DFT results

| compound | symmetry | case | method | result |
|---|---|---|---|---|
| SbOCl | P21/c | - | r2SCAN+rVV10 | shear modulus G 14 GPa; Young's modulus 36 GPa |
| ordered CdGe$_{0.5}$Si$_{0.5}$P$_{2}$ | I$\bar{4}$ | carriers: holes | PBEsol, with the gap widened to HSE06's | high-frequency dielectric constant with the band gap corrected to the HSE06 value 9.9; static relative permittivity ε$_{r}$ with the bandgap opened to match HSE06 12.4 |
| CsTl$_{2}$LaSeS$_{2}$ | P2$_{1}$/m | - | r2SCAN+rVV10 | heat of formation -1.41 eV/atom |
| ScW4C5 | P63/mmc | (10-10) surface | r²SCAN | surface energy σ 3.15 J/m² |
| MgCoGe | P4/nmm | - | r²SCAN | intrinsic resistivity at 300 K 17.2 uOhm cm |
| Be$_{2}$GaVO$_{6}$ | P$\bar{1}$ | - | G₀W₀@r2SCAN (with r2SCAN's spin-orbit coupling added) | computed direct QP gap (G₀W₀+SOC) 3.51 eV; computed G0W0+SOC direct–fundamental gap difference 0.11 eV |
| Li6Cd5SnSb4 | I-4 | - | Meep, on r2SCAN+rVV10 | wire-grid polarizer extinction ratio at 365 nm 39.5 dB; wire grid polarizer transmission (365 nm) 63 % |
| W$_{5}$Si$_{3}$Te$_{3}$Se$_{7}$S$_{6}$ | Pm | - | r2SCAN+rVV10 | heat of formation -0.53 eV/atom |